## C6H12MnN8O2 (space group No. 15)
r2SCAN+rVV10 results
nitrogen 2p occupation number per atom: 3.2
barycentre of the filled part of the N 2p band referenced to the valence band edge E_v: -5.55 eV
hydrogen 1s occupation number per atom: 0.5
barycentre of the filled part of the H 1s band referenced to the valence band edge E_v: -7.10 eV